Computed values

otherwise chlorine-terminated Si(001)-2×1 surface, reaction SiHCl3(g) → SiCl3* + H* (dissociative adsorption) at the two atoms of one dimer (bare Si and bare Si), cell area 2.36 nm² / r2SCAN+rVV10 / change in the cell's outward dipole (at the transition state, from the surface before the step): 0.11 e Å / Hirshfeld charge of the reacting H atom (at the transition state): -0.06 e / change in the cell's outward dipole (with the products adsorbed, from the surface before the step): -0.01 e Å
reaction Ni(iPr-dad)2* → Ni(CH3CH(CH3)NCHCNCH(CH3)CH3)(iPr-dad)* + H* on Si-terminated NiSi2(111), iPr-dad: 1,4-diisopropyl-1,4-diazabutadiene / harmonic transition-state theory on optB88-vdW//rev-vdW-DF2 (remark: the same calculation in rev-vdW-DF2 missed its lab check on barriers) / log10 of the forward rate constant in s⁻¹ (200 °C): 0.4 / log10 of the forward rate constant in s⁻¹ (300 °C): 2.6 / log10 of the forward rate constant in s⁻¹ (400 °C): 4.1 / log10 of the backward rate constant in s⁻¹ (300 °C, per site at unit coverages): -15.7 / log10 of the reaction probability per collision from the gas (300 °C): -3.6
uncovered (110) face of molybdenum, C atom (in C6H18N3Ti; bonded to 3 H and N; C-N 1.46 Å; one of 5 alike) of the adsorbed product of the step Ti(NMe2)4 → Ti(NMe2)3* + NMe2*, surface coverage 0.89 nm⁻² / RPBE ΔSCF on r2SCAN+rVV10 geometries (remark: not checked against measurements; the product may have lower forms) / core-level C 1s binding-energy shift (relative to C bonded to 3 H and N in gaseous Ti(NMe2)4, after adding the adsorbate-free surface's work function): -0.75 eV
clean m-HfO2(-111) surface with an adsorbed Rh_5 cluster, lowest-energy geometry found, no chemical reaction with the support / r2SCAN+rVV10 (remark: this method missed its lab check) / energy per atom relative to the bulk metal: 1.90 eV / binding energy per atom against free atoms (positive if bound): 3.88 eV / energy to split into adsorbed clusters of 3 and 2 atoms: 2.16 eV
Si44N62H26 model of a-SiN:H with 20% hydrogen content, reaction Si-N + H2O → Si-OH + H-N of one molecule with one Si-N bond, one bond chosen as representative, 1.8 Å long, coordination 4 N at the attacked Si and 3 Si at the leaving N, angles to the bond at that N 113° and 140° / transition-state theory on r2SCAN+rVV10 (remark: not checked against measurements; the glass is a bond-switching model; may be several orders of magnitude too high; the attacked bond doesn't fully break; includes a lasting rearrangement of the glass; no tunnelling or back reaction) / log10 of the rate per bond in s⁻¹ (in equilibrium with the gas at 1 bar, 25 °C): -26.8
MFM capacitor at V = 0 (film: Pca21 Hf0.5Zr0.5O2 (111), both electrodes: Ru (0001)), 6 cation planes thick, ordered alloy, at -1% biaxial strain, hcp Ru strained to fit the film, abrupt single-domain model, polarization counted from cubic fluorite / HSE06 band edges on the r2SCAN+rVV10 line-up (remark: this method missed its lab check) / electron barrier (interface that the polarization points away from): 2.23 eV / electron barrier (interface that the polarization points toward): 2.46 eV / hole barrier (interface that the polarization points away from): 3.54 eV / hole barrier (interface that the polarization points toward): 3.31 eV
reaction NH3* + Cl* → NH2* + HCl* on the Cu(111) surface / harmonic transition-state theory on optB88-vdW//rev-vdW-DF2 (remark: the same calculation in rev-vdW-DF2 missed its lab check on barriers) / log10 of the forward rate constant in s⁻¹ (200 °C, per site at unit coverages): -2.7 / log10 of the forward rate constant in s⁻¹ (300 °C, per site at unit coverages): 0.0 / log10 of the forward rate constant in s⁻¹ (400 °C, per site at unit coverages): 2.0 / log10 of the backward rate constant in s⁻¹ (300 °C, per site at unit coverages): 12.6
gaseous OsO2, name: osmium dioxide / B2GP-PLYP-D3(BJ)//ωB97X-D3(BJ) / vertical ionization energy: 10.05 eV
amorphous In-Ga-Zn-O (In:Ga:Zn = 5:1:6), O atom (of a hydroxyl; neighbours Zn at 2.03 Å (which has 4 O), Ga at 2.08 Å (5 O), In at 2.51 Å (5 O); H at 0.978 Å; 0.98 Å from the defect) at interstitial H (charge -1; as a hydroxyl; nearest metals Zn at 2.4 Å, Ga at 2.5 Å, Zn at 2.6 Å, In at 2.8 Å and In at 3.0 Å) / r²SCAN (remark: not checked against measurements; a learned potential made the glass; it may ionize in a larger cell; metals trap two of the electrons, and in HSE06 such forms are almost never as stable as charge +1; without the cell's charged background, about 0.2 eV higher per unit of positive charge; with the core hole its sign may differ) / initial-state O 1s binding-energy shift (relative to its element's mean in the defect-free film): 0.59 eV / initial-state O 1s binding-energy shift (relative to the same atom without the defect): 0.31 eV
gaseous NbF4(NCO), name: tetrafluoro(isocyanato)niobium / ωB97X-D3(BJ) / zero-point energy: 0.615 eV / highest harmonic wavenumber: 2366 cm-1
amorphous In-Ga-Zn-O (In:Ga:Zn = 2:1:2), O atom (bonded to 1 In, 2 Ga and 1 Zn; 3.36 Å from the defect) at interstitial H (charge -1; as a hydroxyl; nearest metals Zn at 2.5 Å, In at 2.7 Å, Ga at 2.7 Å, Ga at 2.9 Å and Ga at 3.0 Å) / r²SCAN (remark: such values missed their lab check; a learned potential made the glass; it may ionize in a larger cell; metals trap two of the electrons, and in HSE06 such forms are almost never as stable as charge +1; includes a lasting rearrangement of the glass) / quadrupole coupling C_Q of ¹⁷O: 5.18 MHz / field-gradient asymmetry η: 0.33
otherwise H-passivated Si(001)-2×1 surface, reaction SiH2CH3* + H* → SiH2* + CH4(g) (elimination from an adsorbed fragment; the group's CH3 leaves with the other site's H) at the two atoms of one dimer (Ge-SiH2CH3 and Ge-H), 2.36 nm² supercell / r2SCAN+rVV10 / C-H distance at the transition state (a bond that the reaction forms): 1.24 Å / Si-C distance at the transition state (a bond that the reaction breaks): 2.13 Å / Ge-H distance at the transition state (a bond that the reaction breaks): 2.10 Å / lower bound on the transition state's imaginary frequency: 575 cm-1